First-principles data

Compound  Symmetry  System  Method  Result
cubic Co26Pb  No. 225  -  HSE06  average DOS within approximately ±0.4 eV of the Fermi level 0.396 states/eV per atom; electron spin polarization in an energy window around E_F -43.20 %; maximum site-projected spin moment 2.001 μB
tetragonal C3Hf3N4Ti4  No. 107  oxygen substituting for nitrogen (site 2 of 4), 25% O doping  HISS  average DOS within approximately ±0.4 eV of the Fermi level 0.238 states/eV per atom
orthorhombic Ga2In3MgO8  No. 44  -  r²SCAN  R at 589 nm 3.963 %; real part of the complex refractive index at 589 nm 1.185; imaginary part of the refractive index at 589 nm 0.402; real part of the complex refractive index at 193 nm 2.074; imaginary part of the refractive index at 193 nm 0.611
UO2Br  Cmcm  sheet, 2 layers  r2SCAN+D3(BJ)  IP 6.08 eV
RuWPt4Al8  C2/m  -  r²SCAN  volumetric mass density 9.890 g/cc; mean distance to the closest neighbouring atom 2.531 Å; lattice parameter along the a axis 13.94 Å; b lattice parameter 4.230 Å; cell parameter along the c axis 7.403 Å; conventional unit cell angle β 99.78 °
hexagonal Ge3LaPt6Si  No. 187  gold substituting for platinum (11-fold site), 1/18 substitution  r²SCAN  lattice parameter along the a axis 7.225 Å; cell parameter along the c axis 4.061 Å; average distance from the dopant site to its 11 nearest neighbors 2.847 Å; relative variation of the volume per atom 0.801 %
hexagonal WP (tungsten monophosphide)  No. 187  -  PBEsol  average DOS within approximately ±0.4 eV of the Fermi level 0.394 states/eV per atom
monoclinic Se3Sn3Te  No. 11  -  r²SCAN  lattice parameter along the a axis 8.952 Å; b lattice parameter 4.060 Å; cell parameter along the c axis 11.68 Å; volumetric mass density 5.643 g/cc; mean distance to the closest neighbouring atom 2.791 Å; conventional unit cell angle β 92.22 °
orthorhombic AlInN2  No. 31  neutral indium monovacancy (site 2 of 2), 32-atom supercell, referenced to the pure elements  r²SCAN  energy of formation 6.23 eV
wolframite-type zinc tungsten oxide  -  silicon substituting for tungsten, 1/4 substitution  HLE16  M_tot per cell 2.002 μB; maximum site-projected spin moment 0.778 μB
monoclinic O4Rb2Zn3  No. 15  neutral zinc monovacancy (site 1 of 2), 36-atom supercell, referenced to the pure elements  r²SCAN  energy of formation 4.58 eV
orthorhombic AgS2SeTa  No. 63  -  PBEsol  formation enthalpy -0.65 eV/atom